We ran HSE06+BSE on YAsO2F2 (space group P-4m2) and found that its median photon energy hν for optical transitions is 5.624 eV.